Q: What does PET-OMAD-S (machine-learned potential) give for LaAgPt2Zn2 (Cccm)?
A: The G_VRH is 47.67 GPa, the Hill-averaged Young's modulus is 127.0 GPa, the Poisson's ratio from the Hill-averaged bulk and shear moduli is 0.332, the longitudinal wave velocity of the polycrystalline aggregate is 4.022 km/s, the S-wave velocity of the polycrystalline material is 2.017 km/s and the Debye temperature from elastic constants is 256.4 K.

Q: What does PET-OMat-S (machine-learned potential) give for ordered Cd0.5Hg0.5S0.5Se0.5 (P3m1)?
A: The G_VRH is 15.39 GPa, the Hill-averaged Young's modulus is 41.53 GPa, the C11 is 66.92 GPa, the C12 is 37.83 GPa, the C13 is 31.80 GPa and the C33 is 76.89 GPa.

Q: What does DFT (PBEsol) give for LaTeO (I4/mmm)?
A: The G_VRH is 21.03 GPa, the Hill-averaged Young's modulus is 57.21 GPa, the C11 is 125.0 GPa, the C12 is 51.49 GPa and the C13 is 38.66 GPa.

Q: What does PET-MAD-S 1.6 (machine-learned potential) give for ordered Sr0.5Ca0.5O (P4/nmm) (2:2 superlattice)?
A: The G_VRH is 65.73 GPa, the Hill-averaged Young's modulus is 159.7 GPa, the Poisson's ratio from the Hill-averaged bulk and shear moduli is 0.215, the longitudinal wave velocity of the polycrystalline aggregate is 6.533 km/s, the S-wave velocity of the polycrystalline material is 3.936 km/s and the Debye temperature from elastic constants is 518.3 K.

Task: estimate the MACE-MPA-0 (machine-learned potential) result for CsRbOsO4 (I-4).
Answer: G_VRH 3.15 GPa, Hill-averaged Young's modulus 8.94 GPa, C11 34.43 GPa, C12 14.25 GPa, C13 11.36 GPa and C33 22.54 GPa

Task: estimate the PET-OMat-S (machine-learned potential) result for MoCo3Si4 (R3).
Answer: G_VRH 86.94 GPa, Hill-averaged Young's modulus 225.4 GPa, C11 297.9 GPa, C12 113.0 GPa, C13 135.9 GPa and C33 292.5 GPa

Q: What does MACE-MPA-0 (machine-learned potential) give for Ge2Sn4Se5Te (P3m1)?
A: The G_VRH is 10.90 GPa, the Hill-averaged Young's modulus is 28.01 GPa, the C11 is 61.10 GPa, the C12 is 20.36 GPa, the C13 is 18.98 GPa and the C33 is 15.65 GPa.

Task: estimate the SOGGA result for AgHg2InS4 (I-42m).
Answer: G_VRH 15.40 GPa, Hill-averaged Young's modulus 42.74 GPa, C11 74.98 GPa, C12 58.29 GPa, C13 57.86 GPa and C33 74.28 GPa